single Bi atom adsorbed at an A-type, square-microfaceted step of Re(0001) by r2SCAN+rVV10 -> shortest distance to an Re atom at the bottom of the step 2.90 Å, q_Bader at the step foot 0.03 e, magnitude of the Hirshfeld-partitioned spin moment at the step foot 0.00 μB